First-principles data

compound, symmetry, functional, result
Na₂Y₂O(BO₃)₂, P2₁/c, r²SCAN, mean phonon frequency (Na) 189 cm-1; mean phonon frequency (Y) 192 cm-1; mean phonon frequency (B) 901 cm-1; mean phonon frequency (O) 463 cm-1
BaIrIn₂, Cmcm, r²SCAN, mean phonon frequency (Ba) 82 cm-1; mean phonon frequency (Ir) 87 cm-1; mean phonon frequency (In) 110 cm-1
C₁₀H₈MnO₆, C2/c, r²SCAN+rVV10, mean phonon frequency (Mn) 182 cm-1; mean phonon frequency (H) 1670 cm-1; mean phonon frequency (C) 874 cm-1; mean phonon frequency (O) 525 cm-1
YMnGeO5, P-1, r²SCAN+U, mean phonon frequency (Y) 172 cm-1; mean phonon frequency (Mn) 281 cm-1; mean phonon frequency (Ge) 301 cm-1; mean phonon frequency (O) 453 cm-1
GeV₄Se₄S₄, F4̄3m, r²SCAN, mean phonon frequency 214 cm-1; Debye temperature of the mean phonon frequency 411 K; widest phonon gap 40 cm-1; zero point energy 39.8 meV/atom; isochoric specific heat at 298 K 0.406 J/(g K)
ordered Mg₀.₂₅Hg₀.₇₅Se, I4̄2m, r²SCAN+rVV10, mean phonon frequency 124 cm-1; Debye temperature of the mean phonon frequency 237 K; widest phonon gap 95 cm-1; zero point energy 23.0 meV/atom; isochoric specific heat at 298 K 0.203 J/(g K)
FeCrIrO₆, P3̄1c, r²SCAN+U, mean phonon frequency (Fe) 201 cm-1; mean phonon frequency (Cr) 274 cm-1; mean phonon frequency (Ir) 184 cm-1; mean phonon frequency (O) 459 cm-1
YZn5, P6/mmm, r²SCAN, mean phonon frequency (Y) 123 cm-1; mean phonon frequency (Zn) 144 cm-1
Al2O3, C2/m, r²SCAN, mean phonon frequency (Al) 447 cm-1; mean phonon frequency (O) 534 cm-1
NbSiO₄, I4₁/amd, r²SCAN, mean phonon frequency (Nb) 253 cm-1; mean phonon frequency (Si) 595 cm-1; mean phonon frequency (O) 512 cm-1
zinc-blende GaN, F-43m, r²SCAN, mean phonon frequency (Ga) 243 cm-1; mean phonon frequency (N) 601 cm-1
BP₃N₆, P2₁/c, r²SCAN, mean phonon frequency (B) 772 cm-1; mean phonon frequency (P) 589 cm-1; mean phonon frequency (N) 708 cm-1